Simulation summary

tetragonal PtRh2MgB [P4/mmm, #123], neutral rhodium monovacancy (V_{Rh}), 30-atom cell by r2SCAN meta-GGA -> density of states within about 0.4 eV of the Fermi level 0.582 states/eV per atom
Fe3Si4 [C2/m] by DFT (PBEsol) -> lattice constant a 10.82 Å, lattice constant b 3.605 Å, lattice constant c 4.638 Å, density 5.374 g/cm³, mean distance to the nearest neighbour 2.278 Å, β of the conventional cell 107.1 °
cubic NbHfBaNaO6 [F-43m, #216], niobium-site tungsten (W_{Nb}), 1 in 4 by HSE06 hybrid DFT (remark: doubtful) -> net spin moment of the cell 0.500 μB, largest spin moment on one atom 0.276 μB
tetragonal Zn6NbZr [P4/mmm, #123], zinc-site silver (Ag_{Zn}) (next to 4 Nb and 8 Zn), 1 in 24 by BEEF-vdW -> substitution energy 0.93 eV
tetragonal CoWZrSi2 (100) [I-4m2, #119], 5.6 Å film by SevenNet-0 (machine-learned potential) -> surface energy 2.27 J/m²
tetragonal RhFeBaP2 [I-4m2, #119], neutral rhodium antisite on the iron site (Rh_{Fe}), 25-atom cell by r2SCAN meta-GGA -> density of states within about 0.4 eV of the Fermi level 0.456 states/eV per atom
trigonal Al6Au3Sr2 [P31m, #157] by HSE12s -> density of states within about 0.4 eV of the Fermi level 0.353 states/eV per atom
tetragonal ordered Rb0.5Li0.5Br (001) [P4/nmm, #129], 9.6 Å film by WC (remark: doubtful: it includes the strain energy of another functional's geometry) -> surface energy 0.08 J/m²
triclinic Cs3FrH4O4 [P1, #1] by r2SCAN meta-GGA -> elastic Debye temperature 181.1 K
FrRb4H5 [Immm], Cl substituting for H (site 1 of 3), 1 in 15 by r2SCAN meta-GGA -> substitution energy -3.78 eV
trigonal CaSr2O3 (10-10) [P-3m1, #164], 9.2 Å film by optB86b-vdW (remark: doubtful: it includes the strain energy of another functional's geometry) -> surface energy 1.79 J/m²
Rb2ScInCl6 [R-3], neutral Rb vacancy, 30-atom cell, from the pure elements by r2SCAN meta-GGA -> formation energy 4.18 eV
TaPd2Au6 [C2/m], (100) surface, 11.7 Å film by DFT (PBEsol) -> calculated band gap 0.00 eV
cubic Pt6Cr2B [Fm-3m, #225] by MACE-MPA-0 (machine-learned potential) -> longitudinal speed of sound in a polycrystal 4.224 km/s, transverse speed of sound in a polycrystal 1.812 km/s, elastic Debye temperature 248.7 K
Mg6Se4TeS [Cm] by DFT (PBEsol) -> formation energy -1.17 eV per atom
orthorhombic Sn2PbInTi8 [Imm2, #44] by PET-OMAD-S (machine-learned potential) -> shear modulus (Hill average) 48.42 GPa, Young's modulus (Hill average) 126.2 GPa, highest zone-centre vibration of the computed cell 275.1 cm⁻¹, energy of mixing from Ti4PbSn and Ti4InSn in the P-6m2 structure -1.868 meV/atom, Poisson's ratio (Hill average) 0.303, longitudinal speed of sound in a polycrystal 4.858 km/s